First-principles data

[r²SCAN+rVV10] bare Ir(111), surface Ir atom (bonded to 9 Ir, and to Ti and I of the adsorbate; 0.1 Å above the adsorbate-free surface's top heavy atom; one of 3 alike) beside intact adsorbed TiI4, coverage 0.98 per nm² (remark: partly dissociated, with a bond stretched by over 18%; at best metastable, as a reacted form is lower): smallest bonded Ir–Ir distance = 2.69 Å, maximum Ir–Ir bond length = 2.79 Å, substrate–adsorbate bond distance d(Ir–Ti) = 2.56 Å, substrate–adsorbate bond distance d(Ir–I) = 2.76 Å